Compound & Symmetry & Theory & Energy of formation [eV per atom] \\
\hline
rhombohedral Ag$_{5}$Au$_{3}$S$_{4}$ (silver gold sulfide) & #166 & r²SCAN & -0.1 \\
BaZnBO3 & R-3m & HSE06+D3 & -2.4 \\